Computed values

r2SCAN run on gadolinium niobium oxide Gd3NbO7 (P-1) finished: average on-site force constant of Gd = 214 N/m, average on-site force constant of Nb = 416 N/m, average on-site force constant of O = 179 N/m
r2SCAN run on copper magnesium rhodium fluoride CuMgRhF6 (P42nm), at 300 K finished: κ_ph ∥ a = 3.2 W/m·K, lattice thermal conductivity along the b axis = 3.2 W/m·K, lattice part of the thermal conductivity along c = 3.0 W/m·K
r2SCAN run on magnesium mercury sulfide MgHgS2 (P3m1) finished: highest infrared-active longitudinal optical mode frequency = 378 cm⁻¹
r2SCAN+U run on MnSiO3 (Pbcn) finished: RMS atomic displacement (Mn, a axis, 298 K) = 0.093 angstrom, RMS atomic displacement (Mn, b axis, 298 K) = 0.093 angstrom, √⟨u_c²⟩ of Mn at 298 K = 0.080 angstrom, RMS atomic displacement (Si, a axis, 298 K) = 0.068 angstrom, RMS atomic displacement (Si, b axis, 298 K) = 0.083 angstrom, √⟨u_c²⟩ of Si at 298 K = 0.067 angstrom
r2SCAN run on yttrium carbide Y4C7 (P21/c), at 600 K finished: phonon frequency below which 50% of the heat is carried for a grain size of 100 nm = 75 cm⁻¹, phonon frequency below which 90% of the heat is carried for a grain size of 100 nm = 171 cm⁻¹
r2SCAN+SOC run on barium cadmium sulfide BaCdS2 (Pnma), CB electrons finished: 600 K Seebeck coefficient when doped to 1e+18 carriers per cubic centimeter = -451 μV/K, 600 K Seebeck coefficient when doped to 1e+19 carriers per cubic centimeter = -258 μV/K, 600 K Seebeck coefficient when doped to 1e+20 carriers per cubic centimeter = -104 μV/K
HSE06+SOC run on strontium gold tin sulfide SrAu2SnS4 (I222) finished: intrinsic σ/τ along the a axis at 900 K = 0.00032 ×10¹⁸ per Ω m s, relaxation-time-normalized electrical conductivity of the undoped crystal parallel to the b axis at 900 K = 0.00035 ×10¹⁸ per Ω m s, c-axis electrical conductivity per relaxation time σ/τ of the undoped material at 900 K = 0.00038 ×10¹⁸ per Ω m s
r2SCAN run on LaCrOS2 (Pnma) finished: one-dimensional rms displacement of La atoms at 0 K = 0.034 angstrom, one-dimensional rms displacement of Cr atoms at 0 K = 0.040 angstrom, one-dimensional rms displacement of O atoms at 0 K = 0.055 angstrom, one-dimensional rms displacement of S atoms at 0 K = 0.049 angstrom